DFT results

Within r²SCAN+rVV10, C10H4N4S4 in P21/c (remark: doubtful) is found to have an orientationally averaged effective hole mass (harmonic average) of 1.108 mₑ.
cesium tetrafluoroarsenate(III) in No. 5 was studied in HSE06 (remark: doubtful), where its orientationally averaged effective hole mass (harmonic average) equals 5.556 mₑ.
Within MS0, AlGaIn₅N₇ in No. 160 (-1% uniaxial strain along [0001]) (remark: doubtful) is found to have an orientationally averaged effective hole mass (harmonic average) of 0.646 mₑ.
CuNaS in No. 63 was studied in PBEsol, where its orientationally averaged effective hole mass (harmonic average) equals 0.174 mₑ.
Cu₂HfMnS₄ in No. 121 (-1% biaxial strain in the (010) plane) was studied in HSE06, where its orientationally averaged effective hole mass (harmonic average) equals 1.328 mₑ, its largest on-site spin moment equals 4.440 μB, its ΔE vs. the undeformed cell equals 1.301 meV atom⁻¹ and its mean biaxial stress (tension positive) equals -1.003 GPa.
Within LDA, C₂H₁₄F₄O₅TeZr in No. 2 (remark: doubtful) is found to have an orientationally averaged effective hole mass (harmonic average) of 6.189 mₑ.
CsLi₂RbTe₂ in No. 99 was studied in r2SCAN, where its orientationally averaged effective hole mass (harmonic average) equals 0.804 mₑ, its G_VRH equals 9.43 GPa, its isotropic Young's modulus in the Voigt–Reuss–Hill (VRH) scheme equals 23.97 GPa, its elastic stiffness constant C11 equals 34.56 GPa and its elastic stiffness constant C12 equals 8.61 GPa.
α-SnSe in Pnma (+2.25% shear strain between [010] and [001]) was studied in rev-vdW-DF2, where its orientationally averaged effective hole mass (harmonic average) equals 0.266 mₑ, its ΔE vs. the undeformed cell equals 1.608 meV atom⁻¹ and its shear stress σs equals 0.840 GPa. As measured, unstrained SnSe (orthorhombic, distorted NaCl, Pnma) has a hole mass of 0.15 m_e.
AgLa₂LiO₂Te₂ in No. 115 was studied in PBEsol, where its orientationally averaged effective hole mass (harmonic average) equals 0.400 mₑ.
Within PBEsol, HgSeTe₄Zn₄ in No. 1 (+0.8% biaxial strain in the (001) plane) is found to have an orientationally averaged effective hole mass (harmonic average) of 0.128 mₑ, a ΔE vs. the undeformed cell of 0.781 meV atom⁻¹ and a mean biaxial stress (tension positive) of 0.609 GPa.
HgLi₂S₂SnTe₂ in No. 5 was studied in OFR2 (remark: doubtful), where its orientationally averaged effective hole mass (harmonic average) equals 0.375 mₑ.
Within PBEsol, In₂Se₆Zn₃ in No. 146 (+2.25% uniaxial strain along [11-20]) is found to have an orientationally averaged effective hole mass (harmonic average) of 0.280 mₑ, a ΔE vs. the undeformed cell of 2.171 meV atom⁻¹ and a uniaxial normal stress (compression negative) of 1.295 GPa.
monoclinic CaGe₂O₅ (+1.2% biaxial strain in the (100) plane) was studied in PBEsol, where its orientationally averaged effective hole mass (harmonic average) equals 2.660 mₑ, its ΔE vs. the undeformed cell equals 2.799 meV atom⁻¹ and its mean biaxial stress (tension positive) equals 3.591 GPa.
Within r2SCAN, BaHNSr in No. 186 is found to have an orientationally averaged effective hole mass (harmonic average) of 1.361 mₑ and a 50th-percentile optical transition energy of 4.494 eV.
Al₄BaO₇ in No. 15 was studied in r²SCAN-L (remark: doubtful), where its orientationally averaged effective hole mass (harmonic average) equals 1.878 mₑ.
Br₄CsInK₂ in No. 139 (at 1 GPa) was studied in r2SCAN, where its orientationally averaged effective hole mass (harmonic average) equals 0.449 mₑ.
Within PBEsol, LaAlSiO in P63mc (at 7.5 GPa) is found to have an orientationally averaged effective hole mass (harmonic average) of 0.859 mₑ.
Within HISS, AsCF₅N₂OTe₂ in No. 14 (remark: doubtful) is found to have an orientationally averaged effective hole mass (harmonic average) of 4.087 mₑ.
BaO₃Sr₂ in No. 12 was studied in r2SCAN (remark: doubtful), where its orientationally averaged effective hole mass (harmonic average) equals 1.200 mₑ.
cesium hydride in No. 221 (+2% biaxial strain in the (111) plane) was studied in vdW-DF-C09, where its orientationally averaged effective hole mass (harmonic average) equals 0.437 mₑ, its ΔE vs. the undeformed cell equals 1.901 meV atom⁻¹ and its mean biaxial stress (tension positive) equals 0.579 GPa.
BiI₆KMg in No. 149 (+1.5% biaxial strain in the (0001) plane) was studied in r2SCAN (remark: doubtful), where its orientationally averaged effective hole mass (harmonic average) equals 2.213 mₑ.
ordered Ga₀.₅Al₀.₅S in No. 140 was studied in r2SCAN, where its orientationally averaged effective hole mass (harmonic average) equals 0.460 mₑ.
Within r²SCAN+rVV10, AgFPbSe in No. 129 (+2% biaxial strain in the (001) plane, other dimensions held) is found to have an orientationally averaged effective hole mass (harmonic average) of 0.684 mₑ.
Cu₂H₄RbTl in No. 216 (on the lattice of RbKCu2H4) was studied in PBEsol (remark: doubtful), where its orientationally averaged effective hole mass (harmonic average) equals 0.389 mₑ.